Calculated properties

formula  space group  case  theory  result  experiment
awaruite (Ni3Fe)  -  -  PBEsol  lattice constant a 3.487 angstrom; D_calc 9.080 g/cm^3; average distance from each atom to its closest neighbor 2.466 angstrom; minimum distance between any two atoms 2.466 angstrom  a = 3.552 Å (Cu3Au (L1_2) type, ordered state)
ordered In0.6Ga0.4P0.8As0.2  R3m, No. 160  -  PBE  lattice constant a 4.122 angstrom; length of lattice vector c 50.53 angstrom; D_calc 4.575 g/cm^3; average distance from each atom to its closest neighbor 2.472 angstrom; minimum distance between any two atoms 2.381 angstrom  -
CdAl2O4  I41/amd  Tl substituting for Cd, 1 in 4  PBE  lattice constant a 6.033 angstrom; length of lattice vector c 8.531 angstrom; mean dopant-site bond length (CN = 4) 2.207 angstrom; relative change in volume per atom 1.960 %  -
Sb2SeTe2  R3m, No. 160  silicon at the antimony position (SiSb) (next to 3 Se and 3 Te), substituted fraction x = 1/14  PBE+D3(BJ)  lattice constant a 4.161 angstrom; length of lattice vector c 29.12 angstrom; mean dopant-site bond length (CN = 6) 2.762 angstrom; relative change in volume per atom -1.271 %  -
Ga5AlN6  P3m1, No. 156  germanium at the gallium position (GeGa) (site 5 of 5), substituted fraction x = 1/20  r2SCAN  lattice constant a 3.176 angstrom; length of lattice vector c 15.52 angstrom; mean dopant-site bond length (CN = 4) 1.909 angstrom; relative change in volume per atom 0.758 %  -
EuB6  Pm-3m, No. 221  sodium at the europium position (NaEu), substituted fraction x = 1/4  PBEsol  lattice constant a 4.133 angstrom; mean dopant-site bond length (CN = 24) 3.034 angstrom; relative change in volume per atom 0.376 %  -
Hf3NbN4  Pm-3m, No. 221  zirconium at the hafnium position (ZrHf), substituted fraction x = 1/12  PBE  lattice constant a 4.517 angstrom; mean dopant-site bond length (CN = 6) 2.291 angstrom; relative change in volume per atom 0.229 %  -
SrInCdSb2  P3m1, No. 156  tin at the antimony position (SnSb) (next to 1 Cd and 3 In), with 25% tin  r2SCAN  lattice constant a 4.873 angstrom; length of lattice vector c 7.714 angstrom; mean dopant-site bond length (CN = 4) 2.933 angstrom; relative change in volume per atom -1.062 %  -
BaZrO3  I4/mcm, No. 140  -  PBEsol  lattice constant a 5.910 angstrom; length of lattice vector c 8.381 angstrom  -
WMoC2  P-3m1  S substituting for C, 1 in 18  LDA  lattice constant a 2.897 angstrom; length of lattice vector c 5.726 angstrom; mean dopant-site bond length (CN = 6) 2.311 angstrom; relative change in volume per atom 1.863 %  -
ZrGa3  -  film with its surfaces parallel to the (100) planes, ca. 10 Å thick  PBEsol  lattice constant a 3.868 angstrom; cell parameter along the b axis 9.036 angstrom; average distance from each atom to its closest neighbor 2.729 angstrom; thickness excluding van der Waals radii 7.951 angstrom  -
ordered MoSe1.5Te0.5  P3m1, No. 156  -  r2SCAN+D3(BJ)  lattice constant a 3.358 angstrom; length of lattice vector c 13.27 angstrom  -